baddeleyite-type hafnium(IV) oxide, tantalum-hydrogen pair (Ta_Hf–H_i), charge +1, spin 1/2, about C1 symmetry, nucleus: Hf with 7 O at 2.04 to 2.24 Å, 3.37 Å from the atom with the most spin / HSE06 (remark: hardly checked against measurements for such a metal; this charge is never the stable one; the isotropic part lacks core polarization) / isotropic ¹⁷⁷Hf hyperfine coupling a 23.1 MHz / axial ¹⁷⁷Hf hyperfine coupling b (A∥ = a + 2b) -0.52 MHz
alpha-aluminum(III) oxide, hafnium-vacancy pair (Hf_Al–V_O), charge -2, spin 1/2, about C1 symmetry, nucleus: Hf with 5 O at 2.10 to 2.33 Å, part of the defect and with the most spin / PBEsol on HSE06 geometries (remark: hardly checked against measurements for such a metal; the orbital term is left out, and may be large; the isotropic part lacks core polarization) / isotropic ¹⁷⁷Hf hyperfine coupling a -6.17 MHz / axial ¹⁷⁷Hf hyperfine coupling b (A∥ = a + 2b) -13.2 MHz